- VCrB₂ [Amm2], (113) surface plane, treated as non-magnetic: DFT (r2SCAN) surface energy 3.71 J m-2
- Y4CN [Imma], (101) surface: DFT (r2SCAN) surface energy 1.23 J m-2
- Pt₆Si₅ [P2₁/m], (21-3) surface plane: DFT (r2SCAN) surface energy 1.58 J m-2
- CaCu₄P₂ [R-3m], (10-14) surface plane: DFT (r2SCAN) surface energy 0.96 J m-2
- perovskite-type PrRh₃B, (221) surface plane: DFT (r2SCAN) surface energy 2.08 J m-2
- Re₂C [P6₃/mmc], (10-11) surface plane: DFT (r2SCAN) surface energy 3.84 J m-2
- MoSn₂ [P6₂22], (20-23) surface plane: r²SCAN+rVV10 surface energy 1.45 J m-2
- TlFeMo2O8 [P-3], (01-12) surface: r²SCAN+U surface energy 0.27 J m-2
- rhombohedral BiAlO3 [R3c], (01-12) surface: DFT (r2SCAN) surface energy 0.88 J m-2
- NdCrB₄ [Pbam], (110) surface plane: DFT (r2SCAN) surface energy 2.52 J m-2
- SrPtIn₄ [Cmcm], (100) surface plane: DFT (r2SCAN) surface energy 0.81 J m-2
- LiHf₂N₃ [Cmcm], (010) surface plane: DFT (r2SCAN) surface energy 1.42 J m-2
- BaTe4O9 [C2/c], (101) surface: DFT (r2SCAN) surface energy 0.32 J m-2
- CaSn2O5 [Pbam], (211) surface: DFT (r2SCAN) surface energy 1.17 J m-2
- ZrTaSb [I4/mmm], (001) surface plane: DFT (r2SCAN) surface energy 1.01 J m-2
- TmTaB₄ [Pbam], (211) surface plane: DFT (r2SCAN) surface energy 2.34 J m-2
- NaCd3 [Fm-3m], (101) surface: r²SCAN+rVV10 surface energy 0.63 J m-2
- monoclinic Gd₂MoO₆, (241) surface plane: DFT (r2SCAN) surface energy 0.97 J m-2
- Zn4Ge2O7(O3) [Imm2], (130) surface: DFT (r2SCAN) surface energy 0.97 J m-2
- AgCu₂SbSe₄ [I-4], (112) surface plane: DFT (r2SCAN) surface energy 0.30 J m-2
- RbAg₃Al₂ [Cmcm], (120) surface plane: DFT (r2SCAN) (remark: perhaps lowered by a distortion) surface energy 0.72 J m-2
- Pb2PoTe [R-3m], (11-20) surface: r²SCAN+rVV10 surface energy 0.42 J m-2
- HgC₄F₆ [P-1], (100) surface plane: r²SCAN+rVV10 surface energy 0.14 J m-2
- NiTeO₄ [P2₁/c], (10-1) surface plane: r²SCAN+U surface energy 1.14 J m-2
- BaWN₃ [P2₁/c], (100) surface plane: DFT (r2SCAN) surface energy 1.09 J m-2
- Hf₂Pd₃P₃ [Pnma], (101) surface plane: DFT (PBEsol) surface energy 1.50 J m-2
- Sr₂Au₃In₄ [P-62m], (10-10) surface plane: DFT (r2SCAN) surface energy 0.78 J m-2
- lacunar spinel GaMo₄S₈ [F-43m], (100) surface plane: DFT (r2SCAN) surface energy 0.47 J m-2
- SiTeS [Ima2], (013) surface: r²SCAN+rVV10 surface energy 0.13 J m-2
- Zn₃In₂Te₆ [C2], (021) surface plane: r²SCAN+rVV10 surface energy 0.47 J m-2
- SrSnTeO₆ [P312], (0001) surface plane: DFT (r2SCAN) (remark: may be polar) surface energy 2.09 J m-2
- Cu₅In [P-62m], (21-30) surface plane: DFT (r2SCAN) surface energy 1.34 J m-2